Computed values

At the r2SCAN+rVV10 level, the band of the Si-O stretch of O bonded to Hf and Si (mixed with the Hf-O stretch of O bonded to Hf and Si; motion of the slab's own bonds; one mode per cell) at the reacting site after the step O-HfCl3* + HCOOH → O-HfCl2(O2CH)* + HCl (earlier: HfCl4 binds at O-H and loses Cl as HCl) on hydroxylated α-cristobalite SiO₂(101) (single silanols, 4.9 OH/nm²) (1.6 nm² cell) (remark: such values missed their lab check in r2SCAN+rVV10; the product may have lower forms) shows a harmonic normal-mode frequency of 1030 1/cm and a ν̃_harm with H replaced by ²H of 1031 1/cm.
According to r²SCAN, an oxygen–boron defect pair (Oᵢ–B(Si)) in 4H-SiC (4H polytype, charge -1, Cs symmetry, local vibrational mode: the 3rd highest of 5) (remark: may lie within the host's longitudinal optical band) has a mode frequency (harmonic) of 988 1/cm, a harmonic LVM frequency for ¹⁰B instead of ¹¹B at the defect B site of 1005 1/cm, a harmonic wavenumber after ¹⁶O → ¹⁸O isotopic substitution of the defect's oxygen of 985 1/cm and a harmonic frequency with ¹³C replacing one ¹²C atom 1.42 Å from the defect's O of 979 1/cm.
According to rev-vdW-DF2, the band of the scissor of NH2 bonded to Si (mixed with the scissor of NH2 bonded to Hf and Si; 3 modes per cell) at the reacting site after the step N-H* + HfCl4 → N-HfCl3* + HCl on a-Si₃N₄ surface (4.3 NH₂ nm⁻², 4.3 NH nm⁻²) (1.2 nm² cell) (remark: such values missed their lab check in r2SCAN+rVV10; one small patch, and a learned potential made the glass; the product may have lower forms) has an intensity-weighted harmonic frequency ΣI_iω_i/ΣI_i of 1491 1/cm.
At the rev-vdW-DF2 level, the band of the torsion of CH3 bonded to N (mixed with the skeletal bend at Ga bonded to four N; motion of the slab's own bonds; one mode per cell) at the reacting site after the step SiMe3(NMe2) → SiMe3* + NMe2* on bare (101̄0) surface of GaN (1.0 nm² cell) (remark: the product may have lower forms; less sure, as it couples to atoms that were held) shows a harmonic normal-mode frequency of 299 1/cm.
At the GGA-PBEsol level, the band of the symmetric C-H stretch of CH3 bonded to three Mo (one mode per cell) at the reacting site after the step AlMe2(OiPr) → AlMe(OiPr)* + Me* on clean Mo(110) (1.1 nm² cell) (remark: such values missed their lab check in r2SCAN+rVV10; the product may have lower forms) shows a harmonic normal-mode frequency of 2612 1/cm.
According to r2SCAN+rVV10, the band of the Mo-O stretch of O bonded to three La and Mo (mixed with the symmetric La-O stretch of O bonded to three La and Mo; one mode per cell) at the reacting site after the step O-H* + MoO2Cl2 → O-MoO2Cl* + HCl on hexagonal La₂O₃(0001) hydroxylated to 10.0 OH groups per nm² (1.2 nm² cell) (remark: such values missed their lab check in r2SCAN+rVV10; one of several forms of this termination; the product may have lower forms) has a harmonic normal-mode frequency of 740 1/cm and a ν̃_harm with H replaced by ²H of 744 1/cm.
At the GGA-PBEsol level, the band of the Si-H stretch of SiH bonded to three Si (one mode per cell) at the reacting site after the step AsH3(g) → AsH2* + H* (at an adatom and the nearest rest atom (bare Si and bare Si)) on clean Si(111)-(2×2) adatom surface (1.5 nm² cell) (remark: the product may have lower forms) shows a harmonic normal-mode frequency of 2091 1/cm.
At the r²SCAN level, C on O's site in rutile SnO2 [P42/mnm] (charge -1, C2v symmetry, local vibrational mode: the only one, mainly a stretch of Sn-C) (remark: its lab check passed, but had no case like this) shows a mode frequency (harmonic) of 908 1/cm and a harmonic vibrational wavenumber after ¹²C → ¹³C isotopic substitution of the defect's C of 876 1/cm.